Calculated properties

r²SCAN predicts that a pair made of a N substitutional on O and an interstitial Cu atom in α-Al2O3 (charge 0) has a net atomic charge from Bader analysis for one Al atom 1.8 Å from the center of the defect of 2.49 e, a mean Bader charge on 2 Al atoms at 2.1 Å from the defect centre of 2.50 e, a net atomic charge from Bader analysis for one O atom 2.3 Å from the center of the defect of -1.65 e, a mean Bader charge on 3 O atoms at 2.4 Å from the defect centre of -1.65 e, a net atomic charge from Bader analysis for one Al atom 2.7 Å from the center of the defect of 2.51 e and a mean Bader charge on 2 O atoms at 2.8 Å from the defect centre of -1.69 e.